{"formula": "zincblende beryllium polonide", "xc": "r2SCAN+rVV10", "formation energy from the elements [eV per atom]": -0.12}
{"formula": "Co6MnSi(100) slab", "sg": "Amm2", "xc": "r²SCAN", "surface energy [J/m2]": 2.23}